DFT results

Task: estimate the r²SCAN+rVV10 result for HfCl4 adsorbate on a hydroxylated monoclinic HfO2(001) surface with a bridging OH coverage of 7.6 per nm² (associative (non-dissociative) adsorption at 0.95 nm⁻²) (remark: partly dissociated, with a bond stretched by over 18%).
Answer: shortest Cl(adsorbate)-Hf(surface) bond length 2.62 Å, shortest Hf(adsorbate)-O(surface) bond length 2.05 Å, shortest H···Cl hydrogen-bond distance (surface O-H donor) 2.45 Å and largest change in d(Hf–Cl) from the free to the adsorbed molecule 0.433 Å